Crystal; Case; Theory; Remark; per-bond log10 TST rate (rate in s⁻¹) for 1 M etchant at T = 80 °C; per-bond log10 TST rate (rate in s⁻¹) for 1 M etchant at T = 160 °C
the aqueous cleavage of the Cd-Se bond of Cd(OH)(H2O)2-SeH (a cluster model of CdSe) by H3PO4; 3 further explicit waters, etchant at 1 mol/L, direct path with no adduct; ωB97M-V/C-PCM//B3LYP-D4; "this method missed its lab check; the change with temperature is unreliable; the metal has fewer neighbors than in many solids, so may react far more easily than its film; the metal may hold too few waters; ωB97M-V's barriers on metals are below measured ones"; 5.8; 7.4